First-principles data

| crystal | space group | method | λ at the reflectance dip [nm] | reflectance at the dip [%] |
|---|---|---|---|---|
| orthorhombic Gd2Rh2Cd | Immm, No. 71 | DFT (r2SCAN) | 540 | 47 |
| monoclinic LaGaSn | Cc, No. 9 | DFT (r2SCAN) | 690 | 49 |
| Ti2Pd3Au3 | R32 | DFT (r2SCAN) | 580 | 45 |
| monoclinic Li2V6O13 | C2/m, No. 12 | r2SCAN+U | 520 | 14 |
| cubic Cs4KZn3F12 | Im-3m, No. 229 | DFT (r2SCAN) | 400 | 1 |
| hexagonal SrNi2Al | P6_3/mmc, No. 194 | DFT (r2SCAN) | 420 | 47 |
| LaSi2 | C2/m | DFT (r2SCAN) | 400 | 45 |
| LaYInAl | F-43m | DFT (r2SCAN) | 480 | 60 |
| cubic MgVRhIr | F-43m, No. 216 | DFT (r2SCAN) | 570 | 53 |
| rhombohedral Sc3S2 | R-3c, No. 167 | DFT (r2SCAN) | 420 | 34 |
| tetragonal ordered NiGa0.8Al0.2 | P4/mmm, No. 123 | DFT (r2SCAN) | 630 | 36 |
| hexagonal Ti6AlSb2 | P-62m, No. 189 | DFT (r2SCAN) | 550 | 45 |
| cubic CuSbTe | P2_13, No. 198 | DFT (r2SCAN) | 630 | 55 |
| orthorhombic Ti3SnC | Cmcm, No. 63 | DFT (r2SCAN) | 620 | 44 |
| tetragonal Zr2MoZn | P4/mmm, No. 123 | DFT (r2SCAN) | 500 | 47 |
| tetragonal Zn5Al4 | I4/mmm, No. 139 | DFT (r2SCAN) | 630 | 71 |
| rhombohedral La8As3SeS4 | R-3m, No. 166 | r2SCAN+rVV10 | 700 | 5 |
| Sc6Pd5Ge | P2/m | DFT (r2SCAN) | 440 | 26 |
| trigonal Ba3Zn2In2Sn4 | P-3m1, No. 164 | DFT (r2SCAN) | 430 | 47 |
| rhombohedral CaLaNiSi | R3m, No. 160 | r2SCAN+rVV10 | 550 | 40 |
| Sr3Pd4Ge4 | I-43m | DFT (r2SCAN) | 650 | 51 |
| cubic LiNiZnGa | F-43m, No. 216 | DFT (r2SCAN) | 490 | 42 |
| tetragonal La2Ir4AuGe3 | P-4m2, No. 115 | DFT (r2SCAN) | 560 | 47 |
| Mg2ZnGa | P4/mmm | DFT (r2SCAN) | 520 | 56 |
| cubic YMgNiCu | F-43m, No. 216 | DFT (r2SCAN) | 410 | 29 |
| ScPTe | Pmmn | r2SCAN+rVV10 | 560 | 32 |
| orthorhombic Cu2SnS3 | Imm2, No. 44 | DFT (r2SCAN) | 610 | 25 |
| monoclinic Mg2NiZn2 | C2/c, No. 15 | DFT (r2SCAN) | 600 | 65 |
| WMo4Al | C2/m | DFT (r2SCAN) | 410 | 56 |
| CaMgPtIn | Cmc21 | DFT (r2SCAN) | 500 | 46 |
| trigonal Sr2Pd6Ge | P-3m1, No. 164 | DFT (r2SCAN) | 420 | 45 |
| tetragonal Ba2SbAs2 | P4/mbm, No. 127 | r2SCAN+rVV10 | 410 | 35 |